{"formula": "barium hexafluorotitanate (BaTiF6)", "sg": "R-3m", "case": "+2.4% uniaxial strain along [11-20]", "xc": "r2SCAN+D3(BJ)", "average volume per atom [Å3/atom]": 14.3}
{"formula": "Mg2Pb2SnS5", "sg": "R3m", "case": "+2.4% uniaxial strain along [0001]", "xc": "r2SCAN meta-GGA", "unit-cell parameter a [Å]": 3.936, "length of lattice vector c [Å]": 51.04, "density [g/cm^3]": 5.398, "mean nearest-neighbour (NN) spacing [Å]": 2.779, "shortest Sn–X distance (X in the first shell) [Å]": 2.885, "longest Sn bond length in the first coordination shell [Å]": 2.924}
{"formula": "W2Co3Al", "sg": "Cmmm", "case": "-3.6% biaxial strain in the (001) plane", "xc": "r2SCAN meta-GGA", "lowest zone-center optical phonon frequency (negative if imaginary) [1/cm]": 47.22}
{"formula": "HgAl2", "sg": "Fm-3m", "xc": "DFT (PBEsol)", "remark": "without LO-TO splitting", "ω_max(Γ) [1/cm]": 222}
{"formula": "CdSi", "sg": "Cmcm", "xc": "DFT (PBEsol)", "remark": "doubtful: the cell's symmetry or starting geometry may have kept it from a lower structure", "mean density of states in a window of roughly ±0.4 eV centred on E_F [states/eV per atom]": 0.345, "max. Γ phonon freq. (computed cell) [1/cm]": 446.4}
{"formula": "Pt4SiGe3", "sg": "Pmm2", "case": "on the lattice of Sn4SiGe3", "xc": "r2SCAN meta-GGA", "remark": "without LO-TO splitting", "ω_max(Γ) [1/cm]": 268}
{"formula": "NiAs-type barium oxide", "case": "+2% biaxial strain in the (10-10) plane", "xc": "AM05", "average volume per atom [Å3/atom]": 20.7}
{"formula": "ordered Hg0.25Mg0.75Se0.25Te0.75", "sg": "P3m1", "xc": "PET-MAD-S 1.6 (machine-learned potential)", "remark": "without LO-TO splitting", "ω_max(Γ) [1/cm]": 302}
{"formula": "NiCu3", "sg": "I4/mmm", "xc": "MS-B86bl", "mean density of states in a window of roughly ±0.2 eV centred on E_F [states/eV per atom]": 0.458, "average band velocity magnitude at E_F [10⁵ m/s]": 5.464}
{"formula": "Fr2K2OBrCl", "sg": "I4mm", "xc": "rSCAN", "m_e* [m_0]": 0.35}
{"formula": "LaHSe2", "sg": "P21/m", "xc": "r2SCAN meta-GGA", "average volume per atom [Å3/atom]": 25.2}
{"formula": "Mg2ZrCu", "sg": "I4/mmm", "xc": "PET-OMat-S (machine-learned potential)", "second-order elastic constant C44 [GPa]": 47.50, "VRH Poisson's ratio": 0.273, "polycrystalline longitudinal sound velocity [km s⁻¹]": 5.096, "transverse sound velocity v_t of the polycrystalline aggregate [km s⁻¹]": 2.846, "Θ_D (elastic) [K]": 352.0}
{"formula": "ordered BeTe0.75Se0.25", "sg": "Amm2", "xc": "HSE06 hybrid DFT", "average volume per atom [Å3/atom]": 22.0}
{"formula": "palmierite-type strontium orthovanadate", "case": "-3% biaxial strain in the (10-10) plane", "xc": "DFT (PBEsol)", "lowest zone-center optical phonon frequency (negative if imaginary) [1/cm]": -81.66, "relative permittivity ε_r (electronic contribution, averaged over directions)": 3.966, "orientationally averaged refractive index in the long-wavelength limit": 1.991}
{"formula": "aluminum nitride (AlN)", "sg": "F-43m", "case": "-0.5% uniaxial strain along [111]", "xc": "DFT (PBEsol)", "energy difference ΔE with respect to the unstrained lattice [meV/atom]": 0.351, "uniaxial tensile stress (negative in compression) [GPa]": -2.079}
{"formula": "Sr2Mg2PdPtSi4", "sg": "C222", "xc": "PET-OMat-S (machine-learned potential)", "lowest zone-center optical phonon frequency (negative if imaginary) [1/cm]": 78.79}